compound  symmetry  system  method  density of states within about 0.4 eV of the Fermi level [states/eV per atom]
ordered Zr<sub>0.5</sub>Ti<sub>0.5</sub>Cu  Cm, no. 8  Ag replacing Ti (Ag<sub>Ti</sub>) (6-fold site), doped with 25% silver  r2SCAN  0.870
Ba2MgInGe2  Pmm2  -  r2SCAN  0.417